| Compound | Symmetry | Case | Theory | Result |
|---|---|---|---|---|
| Ti4CN3 | Pmmm | on the lattice of Zr4CN3 | r²SCAN | mean distance to the nearest neighbour 2.286 Å; mean distance from the Ti site to its 6 nearest neighbours 2.310 Å |
| ordered AlP0.5Sb0.5 | P3m1 | +3% biaxial strain in (0001), no Poisson relaxation | r²SCAN | mean distance to the nearest neighbour 2.494 Å; shortest distance from Sb to its first shell of neighbours 2.641 Å; longest distance from Sb to its first shell of neighbours 2.697 Å |